DFT-r2SCAN gives MgLa3Y2 in P4/mmm (+1.5% uniaxial strain along [110], other dimensions held) (remark: doubtful: it relaxed to a cell whose proportions differ from the given one's by over 8%) a density of electronic states g(E) within roughly 0.2 eV on either side of the Fermi level of 1.423 states/eV per atom, an energy relative to the unstrained structure of 1.175 meV/atom and a uniaxial stress (tension positive) of 0.756 GPa. optB88-vdW predicts that CoTeI in Pmmn (at 1 GPa) has a density of electronic states g(E) within roughly 0.2 eV on either side of the Fermi level of 0.474 states/eV per atom.